We ran r2SCAN+rVV10 on rescaled PBEsol geometries on the step along [1-10] on the (110) surface of cubic Cu in Fm-3m (vicinal model: unreconstructed (9 9 -1), single-height steps, terrace width = 16.1 Å) (remark: this method missed its lab check; not converged with the slab's thickness or the k-mesh) and found that its energy to form one repeat length of step edge is 16 meV and its ledge energy per unit length is 6.4 meV/Å. We ran RPBE on rescaled PBEsol geometries on the B step (close-packed, with a triangular microfacet) on the N-ended (111) surface of cubic TiN in Fm-3m (1 ML step without reconstruction, from vicinal (331) (w<sub>terrace</sub> = 6.0 Å), 2nd most stable step-edge termination at mid-range μ in PBEsol, CN_min = 2 (N), ΔN_N = +0.33 per period referenced to bulk and terraces) (remark: the same calculation in r2SCAN+rVV10 missed its lab check; a single point with large forces left, so relaxing it would change the energy; may include a rearrangement that the flat terrace's cell can't make; the unreconstructed terrace may be unstable against steps) and found that its step energy per repeat unit at the midpoint of the pure-element chemical potential limits is 1924 meV, its formation energy per unit length of step edge (chemical potentials centered between the pure-element bounds) is 635.5 meV/Å, its ledge energy per edge period in equilibrium with a pure titanium reservoir is 2435 meV and its ledge energy per edge period in equilibrium with a pure nitrogen reservoir is 1412 meV. We ran DFT (PBEsol) on the step along [010] on the Al-ended (100) surface of cubic RuAl in Pm-3m (unreconstructed, one layer high, from the vicinal (301) surface with terraces 8.9 Å wide, second lowest-energy edge termination in PBEsol at midway chemical potentials, whose least coordinated atom is Al with 8 neighbours, with 0.5 fewer Al atoms per period than the crystal and its terraces would have) (remark: the same calculation in r2SCAN+rVV10 missed its lab check) and found that its step energy per repeat unit at the midpoint of the pure-element chemical potential limits is 1160 meV, its formation energy per unit length of step edge (chemical potentials centered between the pure-element bounds) is 389.7 meV/Å, its ledge energy per edge period in equilibrium with a pure ruthenium reservoir is 853 meV and its ledge energy per edge period in equilibrium with a pure aluminum reservoir is 1468 meV. We ran r2SCAN+rVV10 on rescaled PBEsol geometries on the step along [1-11] on the (110) surface of cubic W in Im-3m (vicinal model: unreconstructed (5 4 -1), single-height steps, terrace width = 11.6 Å) (remark: this method missed its lab check) and found that its energy to form one repeat length of step edge is 580 meV and its ledge energy per unit length is 211.4 meV/Å. When the A step (close-packed, with a square microfacet) on the (111) surface of cubic Rh in Fm-3m (vicinal model: unreconstructed (335), single-height steps, terrace width = 8.5 Å) is calculated with DFT (PBEsol) (remark: the same calculation in r2SCAN+rVV10 missed its lab check), the energy to form one repeat length of step edge is 562 meV and the ledge energy per unit length is 210.4 meV/Å. When the open step along [1-100] on the (0001) surface of hexagonal Ru in P6<sub>3</sub>/mmc (non-reconstructed (1 1 -2 11) vicinal with single-height steps separating terraces of width 7.4 Å, per-step average over the alternating pair) is calculated with RPBE on rescaled PBEsol geometries (remark: the same calculation in r2SCAN+rVV10 missed its lab check), the energy to form one repeat length of step edge is 1011 meV and the ledge energy per unit length is 214.1 meV/Å. We ran DFT (PBEsol) on the step along [1-10] on the (110) surface of WSi<sub>2</sub> (C11b structure, unreconstructed, one layer high, from the vicinal (3 3 -2) surface with terraces 11.7 Å wide, second lowest-energy edge termination in PBEsol at midway chemical potentials, whose least coordinated atom is Si with 5 neighbours, stoichiometric) (remark: the same calculation in r2SCAN+rVV10 missed its lab check; the unreconstructed terrace may be unstable against steps) and found that its energy to form one repeat length of step edge is 610 meV and its ledge energy per unit length is 134.6 meV/Å. When the step along [010] on the Al-ended (100) surface of cubic NiAl in Pm-3m (unreconstructed single-layer step, vicinal (201) surface, terrace width 5.7 Å, most stable edge termination in PBEsol at mid-range chemical potentials, lowest-coordinated atom 8-fold Al, deficit of 0.5 Al atoms per period relative to bulk plus terraces) is calculated with RPBE on rescaled PBEsol geometries (remark: the same calculation in r2SCAN+rVV10 missed its lab check; not converged with the slab's thickness or the k-mesh; the unreconstructed terrace may be unstable against steps), the step energy per repeat unit at the midpoint of the pure-element chemical potential limits is -40 meV, the formation energy per unit length of step edge (chemical potentials centered between the pure-element bounds) is -13.6 meV/Å, the ledge energy per edge period in equilibrium with a pure nickel reservoir is -362 meV and the ledge energy per edge period in equilibrium with a pure aluminum reservoir is 282 meV. We ran r2SCAN+rVV10 on rescaled PBEsol geometries on the open step along [11-2] on the (111) surface of cubic Ir in Fm-3m (vicinal model: unreconstructed (465), single-height steps, terrace width = 13.6 Å) (remark: this method missed its lab check) and found that its energy to form one repeat length of step edge is 1405 meV and its ledge energy per unit length is 298.1 meV/Å. When the step along [001] on the (110) surface of cubic Ag in Fm-3m (vicinal model: unreconstructed (650), single-height steps, terrace width = 15.8 Å) is calculated with DFT (PBEsol) (remark: the same calculation in r2SCAN+rVV10 missed its lab check; not converged with the slab's thickness or the k-mesh), the energy to form one repeat length of step edge is 106 meV and the ledge energy per unit length is 26.2 meV/Å. We ran LDA on rescaled PBEsol geometries on the close-packed steps (A and B in turn) on the (0001) surface of Co in P63/mmc (unreconstructed, one layer high, from the vicinal (01-18) surface with terraces 8.5 Å wide, mean of two alternating steps) (remark: the same calculation in r2SCAN+rVV10 missed its lab check) and found that its energy to form one repeat length of step edge is 501 meV and its ledge energy per unit length is 206.3 meV/Å. When the A step (close-packed, with a square microfacet) on the (111) surface of cubic Pt in Fm-3m (vicinal model: unreconstructed (557), single-height steps, terrace width = 13.6 Å) is calculated with r2SCAN+rVV10 on rescaled PBEsol geometries (remark: this method missed its lab check; run without spin, though a magnetic state lies lower), the energy to form one repeat length of step edge is 350 meV and the ledge energy per unit length is 125.7 meV/Å. We ran RPBE on rescaled PBEsol geometries on the step along [1-10] on the (110) surface of Mo in Im-3m (unreconstructed, one layer high, from the vicinal (5 5 -2) surface with terraces 7.8 Å wide) (remark: the same calculation in r2SCAN+rVV10 missed its lab check) and found that its energy to form one repeat length of step edge is 663 meV and its ledge energy per unit length is 147.7 meV/Å. When the step along [3-31] on the (110) surface of MoSi<sub>2</sub> (C11b structure, unreconstructed, one layer high, from the vicinal (2 1 -3) surface with terraces 3.4 Å wide) is calculated with RPBE on rescaled PBEsol geometries (remark: the same calculation in r2SCAN+rVV10 missed its lab check), the energy to form one repeat length of step edge is 1084 meV and the ledge energy per unit length is 137.2 meV/Å. We ran LDA on rescaled PBEsol geometries on the B step (close-packed, with a triangular microfacet) on the (111) surface of NiSi<sub>2</sub> (fluorite structure, unreconstructed, terrace ending in a whole Si-Ni-Si layer, one layer high, from the vicinal (553) surface with terraces 14.3 Å wide, third lowest-energy edge termination in PBEsol at midway chemical potentials, whose least coordinated atom is Si with 4 neighbours, with 1 more Si atom per period than the crystal and its terraces would have) (remark: the same calculation in r2SCAN+rVV10 missed its lab check) and found that its step energy per repeat unit at the midpoint of the pure-element chemical potential limits is 986 meV, its formation energy per unit length of step edge (chemical potentials centered between the pure-element bounds) is 260.0 meV/Å, its ledge energy per edge period in equilibrium with a pure nickel reservoir is 1331 meV and its ledge energy per edge period in equilibrium with a pure silicon reservoir is 641 meV. When the step along [010] on the (100) surface of cubic Al in Fm-3m (vicinal model: unreconstructed (501), single-height steps, terrace width = 10.0 Å) is calculated with r2SCAN+rVV10 on rescaled PBEsol geometries (remark: this method missed its lab check; not converged with the slab's thickness or the k-mesh), the energy to form one repeat length of step edge is 253 meV and the ledge energy per unit length is 63.6 meV/Å.